Calculated properties

r²SCAN gives Zr₄FeGa in P4/mcc a bulk elastic modulus of 110 GPa.
r²SCAN gives AlSbO₄ in Cmmm a bulk elastic modulus of 226 GPa.
r²SCAN predicts that Au₃As in Pmmn has a bulk elastic modulus of 75 GPa.
r²SCAN gives La₅AlSi₂ in I4/mcm a bulk elastic modulus of 45 GPa.
r²SCAN+U predicts that Y2FeAlO6 in P21/c has a bulk elastic modulus of 203 GPa.
r²SCAN predicts that V5RhGa2 in P-4m2 has a bulk elastic modulus of 199 GPa.
r²SCAN+rVV10 gives C8H7Co2O6P in Cc a bulk elastic modulus of 28 GPa.
r²SCAN+rVV10 gives C₁₀H₁₂F₆FeN₄O₆S₂ in P1̄ a bulk elastic modulus of 13 GPa.
r²SCAN+rVV10 predicts that FeVSe₄ in Cm has a bulk elastic modulus of 37 GPa.
r²SCAN gives HfZrCSe in P3̄m1 a bulk elastic modulus of 163 GPa.
r²SCAN+rVV10 predicts that FePd₂O₆ in P3̄1m has a bulk elastic modulus of 76 GPa.
r²SCAN predicts that LaZn₂Al in Cmcm has a bulk elastic modulus of 70 GPa.